Crystal & Symmetry & System & Functional & Remark & Work function [eV] \\
\hline
MgY$_3$Ir$_2$RhZn$_2$ & No. 38 & (010) facet, 12.3-Å-thick slab & r2SCAN+SOC & - & 2.94 \\
Ti2TaMo3 & P3m1 & (11-20) surface, 4.5 Å film & DFT-r2SCAN & - & 4.56 \\
Mg$_2$PdAl & No. 194 & (0001) facet, 17.2-Å-thick slab & DFT-HSE06 & - & 3.12 \\
Ag2Zn8Ga & C2/m & (100) surface, 20.1 Å film & HSE12 & doubtful & 4.12 \\
Au$_6$Ag$_5$Sn & - & (010)-oriented slab, thickness ≈ 9 Å, indexed as {11-20} in the underlying hexagonal cell, Cu substituted for the outermost Ag & DFT-r2SCAN & - & 4.65 \\
Ru2PtNiAl4 & P4mm & (110) surface, 6.4 Å film & DFT-r2SCAN & - & 4.84 \\
Pt$_2$SnBi & No. 59 & (100) facet, 8.4-Å-thick slab & MS-PBEl & - & 4.34 \\
Au$_3$In$_2$Sn & No. 11 & (010) facet, 5.8-Å-thick slab & DFT-PBEsol & - & 4.34 \\
TiCo$_2$NiSi$_2$ & No. 11 & (010) facet, 3.6-Å-thick slab & DFT-r2SCAN & - & 4.51 \\
Y$_6$RuGa$_2$ & No. 189 & (10$\bar{1}$0) facet, 6.7-Å-thick slab & DFT-HSE06 & - & 3.05 \\
ThC & - & (001)-oriented slab, roughly 8 angstroms thick & DFT-HSE06 & - & 2.99 \\
SrLa$_7$ & No. 71 & (100) facet, 5.5-Å-thick slab & DFT-r2SCAN & - & 2.71 \\
TiIrZn$_2$ & No. 11 & (100) facet, 9.9-Å-thick slab & rVV10 & - & 4.67 \\
CaYSeS & No. 160 & (11$\bar{2}$0) facet, 9.9-Å-thick slab & DFT-r2SCAN & - & 2.29 \\
ZrTe$_2$ & No. 186 & atomically thin sheet, thickness 1 layer & HSE12s & - & 4.94 \\
Y$_3$RhIn$_2$Al$_3$ & No. 189 & (10$\bar{1}$0) facet, 6.2-Å-thick slab & optB88-vdW & - & 3.55 \\
Ti$_3$Mo$_5$ & No. 12 & (010) facet, 4.5-Å-thick slab & DFT-PBEsol & - & 4.61 \\
PbTe$_3$ & No. 129 & (100) facet, 8.9-Å-thick slab & DFT-r2SCAN & - & 4.54 \\
Co$_3$AgCu$_2$ & No. 156 & (11$\bar{2}$0) facet, 7.7-Å-thick slab & DFT-HSE06 & doubtful: the run may have ended in a false, metastable or unconverged electronic or spin state & 4.19 \\
MgTaRu2 & Fm-3m & (110) surface, 8.8 Å film & r2SCAN+rVV10 & - & 4.55 \\
Ca$_2$Ir$_2$InSn$_3$ & No. 8 & (010) facet, 8.7-Å-thick slab & DFT (LDA) & - & 3.80 \\
Au$_4$CuGa & - & (010)-oriented slab, film thickness ca. 11 Å, Miller indices {001} in the underlying tetragonal lattice, Pt substitution at the outermost Au positions & DFT-HSE06 & doubtful & 5.54 \\
AgBi$_2$F$_8$ & No. 12 & (110) facet, 10.5-Å-thick slab & GAM & - & 6.81 \\
Ti$_3$V$_2$N$_4$ & No. 12 & (001) facet, 18.6-Å-thick slab & DFT (LDA) & - & 4.05 \\